Simulation summary

[GGA-PBEsol] ZnAl2S4 (zinc aluminum sulfide), 2D form: mean distance to the nearest neighbour = 2.260 Å, height between the outermost atoms = 8.923 Å, lattice constant a = 3.641 Å, mean distance from the Zn site to its 6 nearest neighbours = 2.466 Å
[GGA-PBE] CrNbCN (space group P3m1, no. 156), biaxially strained by +3% in the (11-20) plane, cell otherwise fixed: mean distance to the nearest neighbour = 2.135 Å, shortest distance from Cr to its first shell of neighbours = 2.084 Å, longest distance from Cr to its first shell of neighbours = 2.151 Å